Simulation summary

r2SCAN+rVV10 predicts that InGaSb2 (100) [P-4m2] [zincblende (110)] covered by RbAu (110) [Pm-3m] has an ideal work of separation of 0.621 J/m², a minimum distance across the interface d_min of 2.49 Å and an interface dipole barrier of -2.27 eV. r2SCAN+rVV10 gives VNi3 (112) [I4/mmm] covered by In (101) [I4/mmm] an ideal work of separation of 2.71 J/m², a minimum distance across the interface d_min of 2.48 Å and a contact potential of -1.17 eV. r2SCAN+rVV10 gives Cu (111) [Fm-3m] covered by YbIn (111) [Pm-3m], fit 2 an ideal work of separation of 2.51 J/m², a minimum distance across the interface d_min of 2.61 Å and a contact potential of -0.487 eV. r2SCAN+rVV10 gives P63/mmc WSe2(0001) on Pm-3m RbAu(110) an ideal work of separation of 0.389 J/m², a minimum distance across the interface d_min of 3.40 Å and an interface dipole barrier of 0.687 eV. r2SCAN+rVV10 predicts that C2/m NbAs2(20-1) on R-3m CaCN2(01-12), fit 2 (remark: this method failed a lab check: work of separation) has an ideal work of separation of 0.510 J/m². r2SCAN+rVV10 gives Fm-3m ZrB12(100) on Pnma Sr2Si(001) (remark: this method failed a lab check: work of separation) an ideal work of separation of 2.02 J/m². r2SCAN+rVV10 predicts that CuAl2 (101) [I4/mcm] covered by Na (110) [Im-3m], fit 4 has an ideal work of separation of 1.19 J/m², a minimum distance across the interface d_min of 2.80 Å and a contact potential of -1.75 eV. r2SCAN+rVV10 gives R-3c Ti2O3(01-12) on P63/mmc Ru(0001), fit 4 an ideal work of separation of 2.74 J/m², a minimum distance across the interface d_min of 2.19 Å and a contact potential of -2.15 eV. r2SCAN+rVV10 gives BaF2 (111) [Fm-3m] covered by TbHg (100) [Pm-3m] (remark: this method failed a lab check: work of separation) an ideal work of separation of 0.945 J/m². r2SCAN+rVV10 predicts that GeTe (100) [Fm-3m] covered by Ag (100) [Fm-3m] (remark: this method failed a lab check: work of separation) has an ideal work of separation of 1.17 J/m². r2SCAN+rVV10 gives TiN (100) [Fm-3m] covered by CrSb (10-11) [P63/mmc] an ideal work of separation of 2.05 J/m², a minimum distance across the interface d_min of 1.94 Å and a contact potential of 0.681 eV. r2SCAN+rVV10 predicts that I4/mcm CuAl2(211) on P213 CoSi(110) has an ideal work of separation of 2.63 J/m², a minimum distance across the interface d_min of 2.33 Å and a contact potential of -0.862 eV. r2SCAN+rVV10 gives Pnma PdSi(011) on P42/mnm ZnF2(101) (remark: this method failed a lab check: work of separation) an ideal work of separation of 0.968 J/m². r2SCAN+rVV10 gives Cu (100) [Fm-3m] covered by HfRu (100) [Pm-3m], fit 3 an ideal work of separation of 3.62 J/m², a minimum distance across the interface d_min of 2.55 Å and a contact potential of -0.223 eV. r2SCAN+rVV10 gives Pm-3n Mo3Ge(100) on Fm-3m TiC(100) an ideal work of separation of 2.98 J/m², a minimum distance across the interface d_min of 2.01 Å and a contact potential of -0.564 eV. r2SCAN+rVV10 predicts that BaHCl (001) [P4/nmm] covered by Cu2HgSiTe4 (001) [I-42m] has an ideal work of separation of 0.385 J/m², a minimum distance across the interface d_min of 2.39 Å and an interface dipole barrier of 0.411 eV.